Computed values

With DFT-r2SCAN, we obtain for W2IrNi in Pmm2 (+1.5% axial strain in the [100] direction) a min. optical phonon freq. at Γ (imag. as negative) of 90.88 cm⁻¹.
With PET-OMAD-S (machine-learned potential), we obtain for Sn8CSi in I-4 (remark: without LO-TO splitting) a top zone-centre optical mode of 498 cm⁻¹.
Calculations on A15 Ti3Ir with DFT-HSE06 yield a D(E) averaged from about 0.4 eV below to about 0.4 eV above EF of 0.883 states/eV per atom.
Calculations on FeAu in P4/nmm with OFR2 yield a calculated band gap Eg of 0.00 eV.
Calculations on MgYScNi2 in I-4m2 with DFT-HSE06 yield a min. optical phonon freq. at Γ (imag. as negative) of 76.55 cm⁻¹.
Calculations on PtCu2Al in F-43m with PET-OMat-S (machine-learned potential) yield an enthalpy of formation of -0.46 eV/atom.
With r2SCAN+rVV10, we obtain for HfZrPtTe4S2 in Cm a density of 6.981 g/cc, a mean nearest-neighbor separation of 2.615 angstrom, a length of lattice vector a of 16.58 angstrom, a lattice constant b of 3.759 angstrom, a lattice parameter c of 8.427 angstrom and a β angle of the conventional unit cell of 109.7 degrees.
Calculations on CsGeP in P3m1 with PET-OMat-S+D3(BJ) (machine-learned potential) yield a bulk modulus K of 32 GPa.
Calculations on Mg2ZrTiO6 in C2/m with DFT-HSE06 yield an enthalpy of formation of -3.08 eV/atom.
With HSE06+D3, we obtain for PtN2O2 in R-3m (at 3 GPa) (remark: without LO-TO splitting) a top zone-centre optical mode of 2575 cm⁻¹.
With DFT-HSE06, we obtain for Hf3TiC2N2 in P-6m2 a bulk modulus K of 256 GPa.
Calculations on Ti4TaCo3 in P4/mmm (-0.8% uniaxial strain along [110]) with DFT-r2SCAN (remark: without LO-TO splitting) yield a top zone-centre optical mode of 319 cm⁻¹.
Calculations on Pd7Cd in Fm-3m (under uniaxial strain of +2.4% in the [110] direction, other dimensions fixed) with DFT-r2SCAN yield a D(E) averaged from about 0.2 eV below to about 0.2 eV above EF of 1.381 states/eV per atom, an E_strain of 6.216 meV/atom and an axial stress under uniaxial loading (tensile positive) of 5.121 GPa.
With DFT-r2SCAN, we obtain for NaCoO2 in P4/nmm (remark: not the ground state) an atomic volume of 12.6 Å³/atom.
With DFT-r2SCAN, we obtain for Sn6STe5 in P-3m1 (external pressure of 4 GPa) an atomic volume of 28.7 Å³/atom.
With DFT-r2SCAN, we obtain for MoRh2Cu in Pmmm a density of 11.12 g/cc, a mean nearest-neighbor separation of 2.646 angstrom, a length of lattice vector a of 2.746 angstrom, a lattice constant b of 3.633 angstrom, a lattice parameter c of 5.469 angstrom and a mean bond length between the Rh site and its 12 nearest neighbours of 2.684 angstrom.